DFT results

revTPSS predicts that Zr4AlN3 (P6_3/mmc) has a V/N of 14 Å³ per atom.